Calculated properties

hcp Ti symmetric tilt grain boundary with boundary plane (112̄1) and tilt axis [11̄00], 0 K tensile test along the GB normal without lateral cell relaxation, 520 eV cutoff, 36-site bicrystal with a minimum width of 5.1 Å and a boundary every 13 Å by DFT-r2SCAN (remark: a lower structure of the boundary may exist; the cell's two boundaries interact) -> mean lateral stress (at the highest normal stress, tension positive) 14.0 GPa, shear stress on the boundary plane (at the highest normal stress) 0.0 GPa
Si-Si bond-breaking attack of OH⁻(aq) on the SiH(SiH₃)₂-SiH₃ cluster model of silicon, 4 additional explicit water molecules, 1 M etchant, associative mechanism by PBE0-D3(BJ)/SMD//B3LYP-D4 (remark: this method missed its lab check) -> Gibbs energy of the product complex relative to the separated reactants (25 °C) -40.3 kJ/mol
NiAl intermetallic (Pm3̄m), pair of substitutional Si on the Al site and off-centre substitutional O on the Ni site, CsCl-type, 108-site supercell, r = 3.79 Å (lattice-site spacing 4.75 Å), sharing 1 host neighbour(s), O environment 4 Al, 1 Ni by DFT-r2SCAN (remark: not checked against measurements; may include binding to the vacancy beside O) -> binding energy (positive if they attract) 0.055 eV
amorphous SiO2 with 4.1 OH per nm², reaction (O)2SiHCl* + H2O → (O)2SiH(OH)* + HCl (co-reactant's ligand exchange; following O-H* + SiHCl3 → O-SiHCl2* + HCl and then O-H* + O-SiHCl2* → (O)2SiHCl* + HCl; the grafted Si is bonded to two O of the surface), 1.45 nm² cell by HSE06-D3(BJ)//r2SCAN+rVV10 (remark: one patch of a glass that a learned potential made) -> computed gap of the thin slab with its surface states (before the step) 7.57 eV, highest occupied level of the slab (before the step, relative to vacuum) -9.47 eV, lowest unoccupied level of the slab (before the step, relative to vacuum) -1.89 eV, computed gap of the thin slab with its surface states (after the step, with any gaseous product gone) 7.53 eV, highest occupied level of the slab (after the step, with any gaseous product gone, relative to vacuum) -9.35 eV, lowest unoccupied level of the slab (after the step, with any gaseous product gone, relative to vacuum) -1.82 eV
baddeleyite (ZrO₂), Pd_Zr, charge +1, spin 1/2, about C1 symmetry, nucleus: Zr with 7 O at 2.05 to 2.36 Å, 2.36 Å from the atom with the most spin by PBEsol on HSE06 geometries (remark: hardly checked against measurements for such a metal; a lower, rearranged state exists; the isotropic part lacks core polarization) -> axial ⁹¹Zr hyperfine coupling b (A∥ = a + 2b) 0.22 MHz
a-InGaO (In:Ga = 1:1), O atom (bonded to 1 In and 2 Ga; 1.59 Å from the defect) at interstitial H (charge +1; as a hydroxyl; nearest metals Ga at 2.4 Å, In at 2.6 Å, In at 2.6 Å, In at 2.7 Å and In at 2.9 Å) by DFT-r2SCAN (remark: such values missed their lab check; a learned potential made the glass) -> quadrupole coupling C_Q of ¹⁷O 3.10 MHz, field-gradient asymmetry η 0.61
surface reaction Nb(CH₃)₃Cl₂(a) → Nb(CH₃)₂Cl₂(a) + CH₃(a) on Si-terminated NbSi₂(101̄2) with Cl preadsorbed at 7.8 atoms nm⁻², in-plane cell area 1.53 nm² by harmonic transition-state theory on rev-vdW-DF2 (remark: this method missed its lab check on clean surfaces' barriers; the layer has a lower arrangement that the search missed; the surface itself rearranges; any barrier to entering the layer is left out; DFT didn't follow the whole path; may be too fast, as any rise to the separated fragments isn't counted) -> log10 of the reaction probability per collision from the gas (300 °C, if the layer doesn't block it) -6.2
Hf-doped rutile GeO₂ (P42/mnm) with 2.08% of the Ge sites substituted (7.5×10²⁰ cm⁻³), periodic dopants in the neutral charge state, lattice vectors of the r2SCAN-relaxed undoped host, spin-orbit effects omitted by LAK on r2SCAN geometries (remark: not checked against measurements) -> mean energy of the second-lowest Hf d level in the conduction band (above the valence band edge) 5.89 eV, bottom of the second-lowest Hf d level in the conduction band (above the valence band edge) 5.82 eV, top of the second-lowest Hf d level in the conduction band (above the valence band edge) 6.13 eV, filling of the second-lowest Hf d level in the conduction band 0.0 %, share on Hf of the second-lowest Hf d level in the conduction band 35 %
amorphous indium gallium zinc oxide with an atomic ratio of In:Ga:Zn = 4:1:1, Zn atom (with a share of the trapped electrons; neighbours O at 1.98, 2.04 and 2.05 Å; nearest metal Ga at 2.44 Å; 3.76 Å from the defect) at interstitial H (charge -1; as a hydroxyl; nearest metals Zn at 2.4 Å, In at 2.7 Å, In at 3.1 Å, Ga at 3.1 Å and Ga at 3.2 Å) by r2SCAN ΔSCF (remark: not checked against measurements; a learned potential made the glass; it may ionize in a larger cell; metals trap two of the electrons, and in HSE06 such forms are almost never as stable as charge +1; includes a lasting rearrangement of the glass; without the cell's charged background, about 0.2 eV higher per unit of positive charge) -> core-level Zn 2p binding-energy shift (relative to its element's mean in the defect-free film) -0.37 eV
the aqueous conversion of [Fe(C6H6NO6)(H2O)2] (distorted octahedral, sextet, ligand bound by 1 amine N and 3 carboxyl O) to [Fe(C6H6NO6)(H2O)3] (capped octahedral, sextet, ligand bound by 1 amine N and 3 carboxyl O), balanced by liquid water; ligand, in any protonation state: nitrilotriacetate by LC-ωPBE-D3(BJ)/SMD//B3LYP-D4 with no outer waters (remark: not checked against measurements) -> standard Gibbs energy change at 25 °C 17.1 kJ/mol
single Zn atom adsorbed at the B step edge (triangular microfacet) of Ir(111) by transition-state theory on r2SCAN+rVV10 (remark: this method missed its lab check on barriers; the program warned about an electronic state) -> rate per path of hopping along the step's foot (25 °C) 1.6e+07 s⁻¹, rate per path of hopping along the step's foot (100 °C) 1.7e+08 s⁻¹, rate per path of hopping along the step's foot (250 °C) 2.5e+09 s⁻¹, rate per path of hopping along the step's foot (400 °C) 1.1e+10 s⁻¹
Pt segregated at the Σ5 (210)[001] symmetric tilt grain boundary in fcc Rh, 0.81 nm² per solute atom by RPBE (remark: only its sign in r2SCAN was checked against measurements) -> Rice-Wang change in the work of separation per solute atom (negative if embrittling) (solute at its most stable site on either fracture surface) -0.18 eV